Simulation summary

HISS run on indium substituting for aluminum near the interface of amorphous Al2O3 on amorphous InGa3Zn2O8, 0.1 Å into the amorphous InGa3Zn2O8 from interface 1, at a site bonded to 5 O (remark: one site in one model; shallow levels aren't counted) finished: thermodynamically stable charge state for all Fermi levels in the gap of amorphous InGa3Zn2O8 = 0.00 e